According to HSE06-D3//r²SCAN+rVV10, F2 adsorbed on GaN(0001) with NH2 on 3/4 of the top Ga atoms and NH3 on the remaining 1/4 (coverage 0.95 per nm², reacted: split into F (unbound) and F (on Ga), 1 F-F bond opened) (remark: not checked against measurements; the slab has an unscreened polarization field; other products may be lower) has an energy change on reactive adsorption of the gas-phase molecule (negative if exothermic) of -5.34 eV.
According to ωB97M-V//r²SCAN+rVV10, phenol adsorbed on bare monoclinic ZrO2(-111) (coverage 0.75 per nm², reacted: split into C6H5O (on Zr) and H (on O), 1 O-H bond opened) (remark: other products may be lower) has an energy change on reactive adsorption of the gas-phase molecule (negative if exothermic) of -2.34 eV.
At the r²SCAN+rVV10 level, the WCl5/monoclinic HfO2(001) adsorption system, bare surface (coverage 0.95 per nm², reacted: split into WCl4 (on Hf and O) and Cl (on Hf), 1 W-Cl bond opened) (remark: not checked against measurements; the surface is metastable, as it has a lower form; other products may be lower) shows an energy change on reactive adsorption of the gas-phase molecule (negative if exothermic) of -4.82 eV.
At the r²SCAN+rVV10 level, CF2 adsorbed on GaAs(110), with one OH on each top Ga and one H on each top As (coverage 0.74 per nm², reacted: CHOF2 (with OH from the surface, on Ga)) (remark: not checked against measurements; the surface is metastable, as it has a lower form; other products may be lower) shows an energy change on reactive adsorption of the gas-phase molecule (negative if exothermic) of -2.42 eV.
At the rev-vdW-DF2//r²SCAN+rVV10 level, atomic N on mono-H-terminated Ge(111) (coverage 0.80 per nm², reacted: NH (with H from the surface, on Ge)) (remark: not checked against measurements; other products may be lower) shows an energy change on reactive adsorption of the gas-phase molecule (negative if exothermic) of -3.67 eV.